| Compound | Symmetry | Method | Hole effective mass (harmonic mean over directions) [m₀] | expt. |
|---|---|---|---|---|
| KLaTiO4 | P4/nmm, No. 129 | DFT (LDA) | 3.988 | - |
| 4H-carborundum | - | GLLB-SC | 0.586 | hole mass = 1 m_e (4H, density-of-states) |